compound  space group  system  method  surface energy γ [J m-2]
TiAl8  I4/mmm  (100) surface, 8.6 Å film  SevenNet-l3i5 (machine-learned potential)  0.95